Calculated properties

At the r2SCAN shifted to the HSE06 gap level, Ga₄CO₄ in No. 36 shows a refractive index at 589 nm (along a) of 1.95, a refractive index at 589 nm (along b) of 1.91 and a refractive index at 589 nm (along c) of 1.95.
At the r2SCAN+U shifted to the HSE06 gap level, RaMn₂O₄ in No. 11 shows a refractive index at 589 nm (along b) of 1.94, a refractive index at 589 nm (perpendicular to the ab plane) of 2.12 and a refractive index at 589 nm (along a) of 2.22.
According to r2SCAN+U shifted to the HSE06 gap, ZnVO₃ in No. 2 has a refractive index at 589 nm (at 31° from c) of 1.90, a refractive index at 589 nm (at 32° from a) of 1.96 and a refractive index at 589 nm (at 46° from b) of 2.12.
At the r2SCAN+rVV10 shifted to the HSE06 gap level, KYb(C₂O₄)₂·4H₂O in No. 15 shows a refractive index at 589 nm (at 4° from a) of 1.50, a refractive index at 589 nm (along b) of 1.51 and a refractive index at 589 nm (nearly perpendicular to the ab plane) of 1.55.